ωB97M-V/C-PCM//B3LYP-D4 predicts that the aqueous-phase oxidation, with HO₂⁻ as the oxidant, of the germanium–silicon bond in the Ge(OSiH₃)₂(SiH₃)-SiH₃ cluster used to model SiGe under its native oxide (3 further explicit waters, etchant at 1 mol/L, multistep oxidation) (remark: this method missed its lab check; the change with temperature is unreliable; ωB97M-V's barriers for Ge and SiGe are far above those from measured etch rates) has a base-10 logarithm of the per-bond Eyring rate in s⁻¹ at 80 °C and an etchant concentration of 1 mol L⁻¹ of 7.6.
ωB97M-V/C-PCM//B3LYP-D4 predicts that the aqueous cleavage of the Y-O bond of Y(OH)2(H2O)-OSi(OH)3 (a cluster model of a silicate of Y) by water (3 further explicit waters, in pure water, hydrolysis) (remark: this method missed its lab check; the change with temperature is unreliable; the metal has fewer neighbors than in many solids, so may react far more easily than its film; the metal may hold too few waters; ωB97M-V's barriers on metals are below measured ones; forms with a further bridge, which can be much lower, were left out) has a log10 of the reaction rate per bond in 1/s from the Eyring equation for pure water at 80 °C of 2.1 and a log10 of the reaction rate per bond in 1/s from the Eyring equation for pure water at 160 °C of 3.9.
PBE0-D3(BJ)/SMD//B3LYP-D4 gives the aqueous oxidation of the Si-Si bond of Si(OH)-Si under the dimer of a nine-atom cage cut from Si(100) and capped with H (a cluster model of silicon) by H2O2 (3 further explicit waters, etchant at 1 mol/L, multistep oxidation) (remark: this method missed its lab check; the change with temperature is unreliable) a base-10 logarithm of the per-bond Eyring rate in s⁻¹ at 80 °C and an etchant concentration of 1 mol L⁻¹ of -0.4.
ωB97M-V/C-PCM//B3LYP-D4 gives the aqueous cleavage of the Si-Si bond of Si(OH)3-SiH3 (a cluster model of silicon) by HF (6 further explicit waters, etchant at 1 mol/L, associative path) (remark: this method missed its lab check; the change with temperature is unreliable) a base-10 logarithm of the per-bond Eyring rate in s⁻¹ at 80 °C and an etchant concentration of 1 mol L⁻¹ of -0.3.
r²SCAN-D4/SMD//B3LYP-D4 predicts that the aqueous cleavage of the Si-N bond of Si(NHSiH3)3-NH2 (a cluster model of silicon nitride) by H2F3⁻ (3 further explicit waters, etchant at 1 mol/L, associative path) (remark: this method missed its lab check; the change with temperature is unreliable; ωB97M-V's Si-N barriers are far below those from measured etch rates) has a base-10 logarithm of the per-bond Eyring rate in s⁻¹ at 80 °C and an etchant concentration of 1 mol L⁻¹ of 8.9.
PBE0-D3(BJ)/SMD//B3LYP-D4 predicts that the aqueous cleavage of the Ti-O bond of TiF3-OTi(OH)3 (a cluster model of TiO2) by HF with H3O⁺ (3 further explicit waters, etchant at 1 mol/L, its parts already together, a path on which the metal first binds the new group) (remark: this method missed its lab check; the change with temperature is unreliable; the metal has fewer neighbors than in many solids, so may react far more easily than its film; the metal may hold too few waters; ωB97M-V's barriers on metals are below measured ones; forms with a further bridge, which can be much lower, were left out) has a log10 of the pseudo-first-order Eyring rate constant per bond in s⁻¹ at 80 °C and 1 mol/L preassociated etchant of 6.8.
r²SCAN-D4/SMD//B3LYP-D4 gives the reaction in water of the OH⁻ anion with the silicon nitride model compound SiH(OH)₂-NHSiH₃ to break the Si–N bond (3 further explicit waters, etchant at 1 mol/L, associative path) (remark: this method missed its lab check; the change with temperature is unreliable; ωB97M-V's Si-N barriers are far below those from measured etch rates) a base-10 logarithm of the per-bond Eyring rate in s⁻¹ at 80 °C and an etchant concentration of 1 mol L⁻¹ of 5.7.
ωB97M-V/C-PCM//B3LYP-D4 predicts that the SiF-NH + HF/H₃O⁺ reaction (aq, Si–N cleavage, corner site of the Si₄(NH)₆ cage model of silicon nitride, other corners bearing H) (3 further explicit waters, etchant at 1 mol/L, its parts already together, associative path) (remark: this method missed its lab check; the change with temperature is unreliable; ωB97M-V's Si-N barriers are far below those from measured etch rates) has a log10 of the pseudo-first-order Eyring rate constant per bond in s⁻¹ at 80 °C and 1 mol/L preassociated etchant of 10.6.